Calculated properties

PBE0-D3(BJ)/SMD//B3LYP-D4 predicts that the oxidative attack of ClO⁻ on the Si–Si bond of the Si(SiH$_{3}$)$_{3}$–SiH$_{3}$ cluster model of Si in water (3 further explicit waters, etchant at 1 mol/L, multistep oxidation) (remark: this method missed its lab check; the change with temperature is unreliable; only the oxidant's O transfer was searched, and its Cl transfer may be much faster) has a log10 of the Eyring rate per bond in s⁻¹ (80 °C, 1 mol/L of etchant) of 3.9.
rev-vdW-DF2 predicts that a single rhodium atom substituted into the copper lattice 2.5 Å beneath the (110) face has a height of Rh above the clean surface's top atoms of -2.44 Å, a displacement of Rh from the lattice site of 0.03 Å, a distance from Rh to the nearest Cu of 2.52 Å, a Bader charge of Rh of -0.36 e and a largest displacement of a host atom of 0.07 Å.
DFT-PBEsol gives the band of the antisymmetric stretch of H bonded to Ge and Si (one mode per cell) at the reacting site after the step Ge2H6(g) → Ge2H5* + H* (at the two atoms of one dimer (bare Ge and bare Ge)) on clean Si(001)-2×1 (2.4 nm² cell) (remark: the product may have lower forms) a harmonic wavenumber of 1629 cm-1.
rev-vdW-DF2 predicts that Ge_Ti in C49-TiSi$_{2}$(021) (Si termination, site depth 4.2 Å) (axes a < c < b) (remark: the real surface would probably be partly covered by its own adatoms) has a height of Ge above the clean surface's top atoms of -3.79 Å, a displacement of Ge from the lattice site of 0.45 Å, a distance from Ge to the nearest Si of 2.47 Å, a Bader charge of Ge of -0.01 e and a largest displacement of a host atom of 0.18 Å.
HSE06 on r²SCAN geometries gives gallium antisite on the arsenic sublattice at the Ga-core Lomer dislocation in GaAs (space group F$\bar{4}$3m, no. 216) (Burgers vector 1/2⟨110⟩, line along ⟨110⟩, glide plane (001), core structure: 5/7 ring, one defect per 16.0 Å of line) (remark: the same calculation in r2SCAN missed its lab check in Si; may be much too strong, as the cell's other dislocations add to the shear; the crystal between the cell's cores is strongly sheared) a binding energy to the dislocation (positive if they attract, Fermi level 0.28 eV above the valence band) of 1.30 eV and a binding energy to the dislocation (positive if they attract, Fermi level 0.69 eV above the valence band) of 0.86 eV.
LAK on r²SCAN geometries predicts that an O atom (bonded to 2 Ga and 2 Zn; 3.39 Å from the defect) at interstitial H (charge +1; as a hydroxyl; nearest metals Ga at 2.4 Å, Zn at 2.4 Å, Ga at 2.7 Å, Ga at 2.7 Å and Zn at 2.9 Å) in amorphous Ga-Zn oxide (Ga:Zn = 1:1) (remark: such values missed their lab check; a learned potential made the glass; includes a lasting rearrangement of the glass) has a quadrupole coupling C_Q of ¹⁷O of 2.53 MHz.
PW6B95-D3(BJ) on a saddle from the learned potential OrbMol-v2 predicts that the gas-phase addition RuOF4 + SiH4 → RuH(SiH3O)F4 (remark: not checked against measurements; DFT didn't confirm this saddle) has a transition-state electronic energy relative to the separated reactants (singlet path) of 93.3 kJ/mol.
RPBE ΔSCF on r²SCAN+rVV10 geometries gives a surface Pt atom (bonded to 9 Pt, and to F of the adsorbate; level with the adsorbate-free surface's top heavy atom) beside the adsorbed product of the step MoF6 → MoF5* + F* on pristine platinum (111) substrate (coverage 0.94 per nm²) (remark: its lab check passed, but had no case like this; the program warned about the relaxation's electronic state; the product may have lower forms) a core-level Pt 4f7/2 binding energy (from the Fermi level, calibrated to one measured line) of 71.44 eV and a core-level Pt 4f7/2 binding-energy shift (relative to the substrate's own line) of 0.37 eV.
DFT-r2SCAN predicts that polar orthorhombic (Pca21) Hf$_{0.5}$Zr$_{0.5}$O$_{2}$ with Gd on 12.5% of the cation sites and compensating vacancies on 3.12% of the O sites (clamped to the polar phase's (001) plane at 0% biaxial strain, in its own lowest orientation, one quasi-random Hf14Zr14Gd4O62 cell) (remark: not checked against measurements) has a shortest edge of the pseudocubic cell of 5.098 Å, a middle edge of the pseudocubic cell of 5.152 Å and a longest edge of the pseudocubic cell of 5.285 Å.
r²SCAN+rVV10//rev-vdW-DF2 gives the reaction Ru(CH2CHCH2)2(cod)* → Ru(CH2CHCH2)(CH2CHCH)(cod)* + H* on Ru(0001) precovered with 7.5 NH per nm² (1.59 nm² cell, cod: 1,5-cyclooctadiene) (remark: the same calculation in rev-vdW-DF2 missed its lab check on clean surfaces' barriers; the layer has a lower arrangement that the search missed; any barrier to entering the layer is left out) an energy of the transition state relative to the gas-phase reactant of -1.04 eV.
DFT-HSE06 gives N on O's site next to Sr on Hf's site in monoclinic HfO2 (space group P21/c) (in its lowest form at each charge) (remark: the supercell may bias an open shell's anisotropy; not checked against measurements) a slope of the formation energy with tensile biaxial strain in the (001) plane (charge +2, Fermi level at the valence band top) of -201 meV/% and a slope of the formation energy with tensile strain under uniaxial stress along [100] (charge +2, Fermi level at the valence band top) of -29 meV/%.
DFT-HSE06 gives C replacing O paired with C replacing Al in corundum (Al$_{2}$O$_{3}$) (charge 0, spin 1/2, about C1 symmetry, nucleus: O with 1 C at 1.36 Å and 3 Al at 1.93 to 2.23 Å, 2.36 Å from the atom with the most spin) a net p spin on the atom (in its PAW sphere) of 0.017 electrons.
r²SCAN+rVV10 gives the reaction Hf(acnac)* + 3 F* → Hf vacancy + HfF3(acnac)(g) (acnac = 4-iminopent-2-en-2-olate) at a top Hf atom (originally bonded to 6 F; already out on the surface, 6.3 Å from its lattice site) on fluorinated ($\bar{1}$11) facet of m-HfO$_{2}$ carrying 18.3 F per square nanometre (in a rebuilt form of the surface, 1.31 nm² cell) (remark: not checked against measurements; the surface has many rebuilt forms, and lower ones may exist; the surface is metastable, as it has a lower form) a desorption energy of the etch product of 3.21 eV.
DFT-PBEsol predicts that polar Pca2₁ Hf$_{0.5}$Zr$_{0.5}$O$_{2}$ with cation-site fractions of 9.38% Y and 9.38% V (stress-free, one quasi-random Hf13Zr13Y3V3O64 cell, uniform polarization reversal through the tetragonal structure) (remark: not checked against measurements; the polar phase is strongly distorted) has a switching barrier of 29.1 meV per formula unit, an energy of the reversed state relative to the start, with the dopants left in place of 8.8 meV per formula unit and a spontaneous polarization (half the charge switched along c) of 37.8 μC/cm².
spin-polarized r²SCAN+rVV10 on geometries relaxed without spin gives a ferroelectric o-phase (Pca21) ZrO$_{2}$ (001) layer between two grounded Ti-terminated TiN (111) contacts (8 cation planes thick, rock-salt TiN strained to fit the film, abrupt single-domain model, polarization counted from cubic fluorite, with 1/2 O removed for each outermost cation at its top interface, polarized away from the top interface) (remark: the same calculation in HSE06 missed its lab check) an electron barrier (interface that the polarization points away from) of 0.83 eV, an electron barrier (interface that the polarization points toward) of 0.59 eV, a hole barrier (interface that the polarization points away from) of 3.62 eV and a hole barrier (interface that the polarization points toward) of 3.86 eV.
r²SCAN+rVV10 gives the band of the rock of CH3 bonded to N (the highest in wavenumber of 3 such; 3 modes per cell) at the reacting site after the step Hf-O-H* + Hf(NMe2)4 → Hf-O-Hf(NMe2)3* + HNMe2 (earlier: HfCl4 binds at O-H and loses Cl as HCl, then H2O replaces the grafted group's Cl with OH, releasing HCl (three times)) on α-cristobalite SiO2(101) with 4.9 single silanols per nm² (1.6 nm² cell) (remark: such values missed their lab check in r2SCAN+rVV10; the product may have lower forms) a harmonic wavenumber of the band's lowest mode of 1253 cm-1 and a harmonic wavenumber of the band's highest mode of 1281 cm-1.